We ran DFT-PBEsol on the band of the rock of SH2 bonded to Zn (mixed with the wag of SH2 bonded to Zn; the lower in wavenumber of 2 such; 2 modes per cell) at the reacting site before the step S-H* + HfCl4 → S-HfCl3* + HCl on zinc-blende ZnS(110), with one H2S for each top Zn, a third of them split into SH and H (1.2 nm² cell) (remark: not checked against measurements; rough, from few k-points) and found that its infrared intensity (per cell, summed over both in-plane directions) is 41 km/mol. When the band of the rock of CH3 bonded to N (mixed with the bend of OH bonded to Si; antisymmetric N-C stretch of CH3 bonded to N; the 3rd highest in wavenumber of 3 such; one mode per cell) at the reacting site after the step O-H* + Mo(NMe2)4 → O-Mo(NMe2)3* + HNMe2 on SiO2(101) (α-cristobalite, 4.9 single silanols/nm²) (A_cell = 1.6 nm²) is calculated with DFT-PBEsol (remark: not checked against measurements; the product may have lower forms; rough, from few k-points), the infrared intensity (per cell, summed over both in-plane directions) is 5.3 km/mol. When the band of the Hf-N stretch of N bonded to two C and Hf (mixed with the rock of CH3 bonded to N; rock of CH3 bonded to C; one mode per cell) at the reacting site after the step N-H* + Hf(NEtMe)4 → N-Hf(NEtMe)3* + HNEtMe on AlN(10-10) surface with each top-layer Al capped by one NH2 and each top-layer N by one H (A_cell = 0.9 nm²) is calculated with r2SCAN+rVV10 (remark: not checked against measurements; noisy force constants; the product may have lower forms), the infrared intensity (per cell, field normal to the surface) is 5.2 km/mol. When the band of the symmetric Si-C stretch of CH3 bonded to Si (one mode per cell) at the reacting site after the step O-H* + SiMe3(NMe2) → O-SiMe3* + HNMe2 on hydroxylated α-Al2O3(1-102) slab bearing 4.1 terminal and 4.1 bridged OH per square nanometer of surface (A_cell = 1.2 nm²) is calculated with DFT-PBEsol (remark: not checked against measurements; the product may have lower forms; rough, from few k-points), the infrared intensity (per cell, summed over both in-plane directions) is 38 km/mol. When the band of the wag of SiH2 bonded to two O (mixed with the antisymmetric Si-O stretch of O bonded to Ga and Si; one mode per cell) at the reacting site after the step O-H* + O-SiH2(NHtBu)* → (O)2SiH2* + tBuNH2 (earlier: SiH2(NHtBu)2 binds at O-H and loses NHtBu as tBuNH2) on amorphous InGaZnO4 with 6.9 OH per nm² (1.2 nm² cell) is calculated with r2SCAN+rVV10 (remark: not checked against measurements; one small patch, and a learned potential made the glass; the product may have lower forms), the infrared intensity (per cell, field normal to the surface) is 0.5 km/mol. When the band of the rock of CH3 bonded to N (the 3rd highest in wavenumber of 3 such; one mode per cell) at the reacting site after the step SiMe3* → SiMe2* + Me* (earlier: SiMe3(NMe2) dissociates at its bond to NMe2) on clean Al(111) (A_cell = 1.1 nm²) is calculated with rev-vdW-DF2 (remark: not checked against measurements; the product may have lower forms), the infrared intensity (per cell, field normal to the surface) is 0.0 km/mol. When the band of the N-H stretch of weakly hydrogen-bonded NH bonded to two Si (the lower in wavenumber of 2 such; one mode per cell) at the reacting site before the step N-HfCl3* + NH3 → N-HfCl2(NH2)* + HCl (earlier: HfCl4 binds at N-H and loses Cl as HCl) on (0001) surface of β-Si3N4 bearing 6.0 NH2 and 6.0 NH per square nanometer (A_cell = 1.5 nm²) is calculated with r2SCAN+rVV10 (remark: not checked against measurements), the infrared intensity (per cell, field normal to the surface) is 12 km/mol. We ran DFT-PBEsol on the band of the O-H stretch of weakly hydrogen-bonded OH bonded to Hf (one mode per cell) at the reacting site after the step O-H* + RuCp2 → O-Ru(C5H5)* + CpH on hydroxylated (-111) surface of monoclinic HfO2 with 2.3 terminal OH/nm² and 2.3 bridging OH/nm² (A_cell = 1.3 nm²) (remark: not checked against measurements; the product may have lower forms; rough, from few k-points) and found that its infrared intensity (per cell, summed over both in-plane directions) is 280 km/mol. When the band of the bend of SiH bonded to three Mo (the higher in wavenumber of 2 such; one mode per cell) at the reacting site after the step SiH4 → SiH3* + H* on clean Mo(110) (A_cell = 1.1 nm²) is calculated with r2SCAN+rVV10 (remark: not checked against measurements; the product may have lower forms), the infrared intensity (per cell, field normal to the surface) is 0.0 km/mol. We ran r2SCAN+rVV10 on the band of the bend of SiH bonded to three Si (2 modes per cell) at the reacting site after the step SiH3CH3(g) → SiH2CH3* + H* (at the two atoms of one dimer (bare Si and bare Si)) on clean 2×1-reconstructed Si(001) surface (A_cell = 2.4 nm²) (remark: not checked against measurements; the product may have lower forms) and found that its infrared intensity (per cell, field normal to the surface) is 0.3 km/mol. When the band of the Si-C stretch of CH3 bonded to Si (mixed with the rock of CH3 bonded to Si; the higher in wavenumber of 2 such; one mode per cell) at the reacting site after the step SiMe3* → SiMe2* + Me* (earlier: SiMe3(NMe2) dissociates at its bond to NMe2) on clean Ru(0001) (A_cell = 1.0 nm²) is calculated with DFT-PBEsol (remark: not checked against measurements; the product may have lower forms), the infrared intensity (per cell, field normal to the surface) is 0.1 km/mol. We ran DFT-PBEsol on the band of the symmetric C-H stretch of CH3 bonded to N (2 modes per cell) at the reacting site after the step Si-H* + Hf(NEtMe)4 → Si-Hf(NEtMe)3* + HNEtMe on Si0.5Ge0.5(100)-(2×1) with the single dangling bond of every dimer atom passivated by H (A_cell = 1.2 nm²) (remark: not checked against measurements; one random arrangement of the alloy; the product may have lower forms) and found that its infrared intensity (per cell, field normal to the surface) is 3.4 km/mol.